DFT-r2SCAN run on the L12 Al3Sc(111) / 8.1 S atoms per nm² / L12 Al3Sc(111) junction, listed from the bottom up, close-packed rows parallel, the two leads aligned (remark: an idealized interface) finished: net Bader charge per unit area of the S = -13.2 e/nm²
DFT-r2SCAN run on fcc Rh(111) junction with an S areal density of 12.4 × 10¹⁸ m⁻² between the two Rh leads, listed from the bottom up, close-packed rows parallel, the two leads twinned (remark: an idealized interface; a lower structure may exist) finished: net Bader charge per unit area of the S = -4.4 e/nm²